Calculations on Na2TaSBr5 (space group I4mm, tetragonal) with DFT-r2SCAN (remark: without LO-TO splitting) yield an ω_max(Γ) of 480 1/cm. With HSE12, we obtain for LuBiV2O8 (space group I-4m2, tetragonal) a calculated electronic band gap of 4.30 eV. With optB88-vdW, we obtain for Sn4S5 (space group I4/m) (+2.4% biaxial strain in the (110) plane) a DOS within ~0.2 eV of EF of 0.475 states/eV per atom, an energy relative to the unstrained structure of 6.816 meV per atom and an avg. in-plane stress (+ = tension) of 1.806 GPa. Calculations on InGeGaTe3 (space group I4mm) (-1% biaxial strain in the (100) plane) with DFT (LDA) yield a volume per atom of 26.2 Å3/atom.